Calculated properties

rVV10 predicts that GeSb2SeTe3 [R3m] (with -1.5% equibiaxial strain parallel to (0001) in the ordered crystal's frame) has a calculated energy of the lowest unoccupied state relative to the highest occupied state of 0.138 eV. MACE-MPA-0 (machine-learned potential) predicts that CdZnSe2 [P3m1] has a ΔH_f of -0.66 eV/atom. DFT-LDA predicts that ordered Sc0.4Ga0.2Al0.4N [Imm2] (remark: doubtful: it includes the strain energy of another functional's geometry) has a ΔH_f of -1.76 eV/atom. r2SCAN meta-GGA gives AuGa [Pnma] a density of states within about 0.2 eV of the Fermi energy of 0.243 states/eV per atom. PET-MAD-S 1.6 (machine-learned potential) predicts that Rb4SrMgZn2F12 [I4/mmm] has a bulk modulus B_0 of 65 GPa. r2SCAN+rVV10 predicts that the (11-20) facet of Ca3S2Se [P-6m2] (film 6.0 angstroms in thickness) has an E_vac − E_CBM of 2.41 eV. r2SCAN meta-GGA gives Mn_Ti (site 3 of 3) in titanium vanadium aluminum carbide Ti3VAl2C2 [P3m1] (1/12 substitution) a substitution energy of 1.45 eV. rev-vdW-DF2 predicts that the (110) surface of WGeSi [I4mm] (9.2 Å film) has a vacuum work function of 4.66 eV. DFT (PBEsol) gives the (110) facet of zinc blende aluminum phosphide (film 7.7 angstroms in thickness) a mean nearest-neighbor separation of 2.335 Å, a film thickness t from the outermost nuclear positions of 6.202 Å and a minimum nearest-neighbour distance of 2.326 Å. DFT (PBE) gives the (11-20) facet of tin germanide SnGe2 [P3m1] (H-capped slab of thickness 8.6 Å) an E_vac − E_CBM of 3.89 eV. WC predicts that the (111) facet of aluminum (film 11.7 angstroms in thickness) (remark: doubtful: it includes the strain energy of another functional's geometry) has a specific surface energy of 0.93 J m⁻². Measurements on Al (Fm-3m) find a mean surface energy of 1.14 J/m² (in ultra high vacuum or helium). PBE0@PBE gives the (11-20) facet of SnGe2SeTe2 [P3m1] (film 6.3 angstroms in thickness) an E_vac − E_CBM of 3.80 eV. DFT (PBE) predicts that a neutral Cd vacancy in CdZnSeTe [R3m] (28-atom cell, from the pure elements) has an E_f of 2.90 eV. DFT (PBEsol) predicts that the (110) facet of Li-Pd-Ag-In compound LiPdAgIn [F-43m] (film 4.5 angstroms in thickness) has a density of states within about 0.2 eV of the Fermi energy of 0.311 states/eV per atom. optB88-vdW predicts that B_C in titanium carbide [P6_3/mmc] (1/16 substitution) (remark: doubtful: it includes the strain energy of another functional's geometry) has a substitution energy of 1.70 eV. DFT (PBE) gives Ge_Al in cesium aluminate [Fd-3m] (1/8 substitution) (remark: doubtful: it includes the strain energy of another functional's geometry) a substitution energy of 5.58 eV. DFT (PBE) gives Si substituting for As in CuAu-ordered AlInAs2 [P-4m2] (6.25% Si) a unit cell dimension a of 4.195 Å, a lattice parameter c of 5.969 Å, an average of the 4 shortest interatomic distances from the doping site of 2.518 Å and a volume change per atom of -0.062 %. DFT (PBEsol) gives the (11-20) facet of Ni-Ag-Al compound NiAgAl2 [R-3m] (film 5.6 angstroms in thickness) a calculated E_g of 0.00 eV. r2SCAN meta-GGA gives Cu_Co (site 1 of 2) in dicobalt silicide [Pnma] (1/16 substitution) a unit cell dimension a of 4.872 Å, a b of 3.703 Å, a lattice parameter c of 6.999 Å, an average of the 13 shortest interatomic distances from the doping site of 2.531 Å and a volume change per atom of 0.827 %. DFT-LDA gives the (11-20) facet of LiNbO3-type magnesium metasilicate (film 9.8 angstroms in thickness) an ionization potential of 6.86 eV. MACE-MPA-0 (machine-learned potential) gives a neutral N interstitial in wurtzite AlN [P63mc] (under -0.5% of biaxial strain in the (0001) plane, 36-atom cell, N-rich) an E_f of 3.99 eV. DFT (PBEsol) predicts that neutral v_Ga in GaAl3As3Bi [R3m] (vs. pure elements, 32 atoms/cell) has an E_f of 2.69 eV. DFT (PBE) predicts that ordered In0.5Ga0.25Al0.25P0.5As0.5 [Pm] has a mean separation ⟨d⟩ between gallium and its 4 closest neighbors of 2.444 Å and a mean separation ⟨d⟩ between indium and its 4 closest neighbors of 2.613 Å. rev-vdW-DF2 gives the (100) surface of ThSb2 [P4/nmm] (6.5 Å film) (remark: doubtful: it includes the strain energy of another functional's geometry) a specific surface energy of 1.23 J m⁻². r2SCAN meta-GGA gives P_Si (site 1 of 7) in ordered Sn0.125Si0.875 [P3m1] (1/28 substitution) a density of states within about 0.4 eV of the Fermi energy of 0.137 states/eV per atom. HSE06@PBE predicts that the (010) facet of monoclinic hafnia (film 10.4 angstroms in thickness) has an ionization potential of 4.90 eV. DFT-LDA predicts that ordered TiNCl0.5Br0.5 [Pmm2] (remark: doubtful: it includes the strain energy of another functional's geometry) has a ΔH_f of -1.79 eV/atom. PBE+D3(BJ) predicts that In5SiGa2Te2Se6 [Cm] (middle pair) has a calculated energy of the lowest unoccupied state relative to the highest occupied state of 0.000 eV. SCAN predicts that the Rh-Al compound Rh3Al [P6_3/mmc] has a density of states within about 0.4 eV of the Fermi energy of 0.838 states/eV per atom. rev-vdW-DF2 gives Sb substituting for Se (next to 3 Zr) in ZrMoSe2Te2 [P3m1] (12.5% Sb) a density of states within about 0.4 eV of the Fermi energy of 0.483 states/eV per atom. RPBE gives HfVNiSi2 [I-4m2] (remark: doubtful: it includes the strain energy of another functional's geometry) a ΔH_f of -0.45 eV/atom. PET-MAD-S 1.6 (machine-learned potential) predicts that the (11-20) surface of HfTiN2 [P-6m2] (9.0 Å film) has a specific surface energy of 2.79 J m⁻².